hafnium diboride (P6/mmm), hafnium-site sodium (Na_{Hf}), element-rich limits at μ_i = μ_i(pure element) or where a vacancy formation energy reaches zero, other compounds neglected
functional: r2SCAN
remark: not checked against measurements; may not be converged with the cell's size
Na impurity formation energy in the Hf-rich limit, referenced to bulk Na: 3.86 eV
Na impurity formation energy in the B-rich limit, referenced to bulk Na: 0.65 eV

isolated In adatom at a close-packed step edge of Ta(110)
functional: transition-state theory on PBEsol
remark: the same calculation in r2SCAN+rVV10 missed its lab check on barriers
rate constant k(25 °C) per path for descent of the step by hopping: 480 s⁻¹
rate constant k(100 °C) per path for descent of the step by hopping: 39000 s⁻¹
rate constant k(250 °C) per path for descent of the step by hopping: 5.8e+06 s⁻¹
rate constant k(400 °C) per path for descent of the step by hopping: 9.3e+07 s⁻¹

B diffusion along the coincidence interface of Rh(111) with N-terminated wurtzite AlN(000-1), matched at 4:3 surface cells, rotated by 30°, AlN strained by -0.1% and -0.1%
functional: r2SCAN
remark: this method missed its lab check; an idealized interface
interstitial B E_m ∥ [-101]: 1.45 eV
interstitial B E_m ∥ [1-21]: 1.45 eV

β-Ga2O3 (C2/m), In on Ga's site next to Li on Ga's site, charge -1, spin 1/2, on the Ga site with 4 O at a mean 1.84 Å and the Ga site with 6 O at a mean 2.00 Å, about C1 symmetry, nucleus: Ga with 4 O at 1.78 to 1.88 Å, 3.23 Å from the atom with the most spin
functional: PBEsol on HSE06 geometries
net spin within the atom's Voronoi cell: -0.001 electrons